Crystal  Symmetry  System  Functional  Result
Al3Br2Li2NaSb2Te2  #115  -  DD-RSH-CAM with spin-orbit coupling  theoretical energy band gap 2.44 eV
Au4IrPd11Sb4Sn12  #8  (2 0 -1) face  DFT-r2SCAN  surface energy per unit area 0.87 J/m^2